Computed values

crystal, symmetry, case, observed, method, remark, result
orthorhombic Ti3HfN4, "Pmmm, no. 47", "phosphorus substituting for nitrogen (site 2 of 3), 25% P doping", -, PBE, -, electronic density of states near the Fermi level (within about 0.4 eV) 0.491 states/eV per atom
Ti2MoWSi8, C222, -, -, r²SCAN, doubtful: it includes the strain energy of another functional's geometry, enthalpy of mixing ΔH_mix from the F222 end members TiWSi4 and TiMoSi4 -0.157 meV per atom
D03 Fe3Si, -, "germanium substituting for silicon, 1 out of 8", -, LDA, "doubtful: the average over energy may be far from the value at the Fermi level itself, and can even change the other way", spin polarization P close to the Fermi level 24.00 %
TaNbAl6, C2/m, "(010) surface, 5.7 Å film", -, PBEsol, -, γ_surf 2.2 J/m^2
cubic ScKRb2H6(110), "Fm-3m, no. 225", 13.0 Å thick layer, -, PBEsol, -, electron affinity 2.0 eV
tetragonal MgCd2Se3(100), "I-4m2, no. 119", 4.3 Å thick layer, -, PBEsol, -, electron affinity 3.8 eV
L10 FePt(110), "P4/mmm, no. 123", 5.7 Å thick layer, -, AM05, -, magnetic moment per atom 1.8 μ_B/atom
SnCu3, -, "(0001) surface slab, thickness: approx. 8 Å", -, r²SCAN, -, computed E_g 0.0 eV
NbSe2Br2, -, two-dimensional (2D) nanosheet, -, PBEsol, -, electron affinity 4.2 eV
tetragonal V2ScYSi4S4, "I4mm, no. 107", -, -, PBEsol, -, formation energy from the elements -0.9 eV per atom
tetragonal Sn2TiZrBa4O12, "I4/mmm, no. 139", -, -, MACE-MPA-0 (machine-learned potential), -, incompressibility 141 GPa
monoclinic WSSe, "Pm, no. 6", "neutral vacant selenium site (site 3 of 4), pure-element reservoirs, 24-atom supercell", -, LDA, doubtful: it includes the strain energy of another functional's geometry, formation enthalpy 3.2 eV
orthorhombic GePb2SiC3Sn, "Pmm2, no. 25", -, -, PBEsol, -, electronic density of states near the Fermi level (within about 0.4 eV) 0.079 states/eV per atom; enthalpy of mixing ΔH_mix from the Pmm2 end members GeSi3C3Sn and GePb3C3Sn 67.29 meV per atom
rock-salt MgSe, Fm-3m, -, "formation enthalpy = -272 kJ/mol (NaCl type (B1), 298 K)", vdW-DF, -, formation energy from the elements -1.4 eV per atom
tetragonal FeMn(101), "P4/mmm, no. 123", 7.9 Å thick layer, -, PBEsol, doubtful, γ_surf 2.9 J/m^2
trigonal SnGe2SeTe2, "P3m1, no. 156", "antimony substituting for germanium (3-fold site), 1 out of 8", -, PW91, "doubtful: the k-points may have missed a band edge, or a crossing of bands", computed largest E_g near the Fermi energy 0.460 eV